DFT results

r²SCAN gives In2 Te1 (P-3m1) a T$_c$ (μ* = 0.10) of 1.4 K and a T$_c$ (μ* = 0.16) of 0.52 K.

r²SCAN predicts that Au3 Hf2 Rh1 (P4mm) has a T$_c$ (μ* = 0.10) of 1.7 K and a T$_c$ (μ* = 0.16) of 0.69 K.

r²SCAN gives Ni2P (P-62m) a T$_c$ (μ* = 0.10) of 1.7 K and a T$_c$ (μ* = 0.16) of 0.50 K.

PBEsol+SOC predicts that BaPt5 (P6/mmm) has a T$_c$ (μ* = 0.10) of 0.00 K and a T$_c$ (μ* = 0.16) of 0.00 K.

r²SCAN gives YNiGe2 (Cmcm) a T$_c$ (μ* = 0.10) of 2.0 K and a T$_c$ (μ* = 0.16) of 0.62 K.

r²SCAN predicts that Mg2 Rh3 Sc1 (P-3m1) has a T$_c$ (μ* = 0.10) of 0.00 K and a T$_c$ (μ* = 0.16) of 0.00 K.

r²SCAN predicts that Ga1 Pd1 Y1 (Pnma) has a T$_c$ (μ* = 0.10) of 1.6 K and a T$_c$ (μ* = 0.16) of 0.54 K.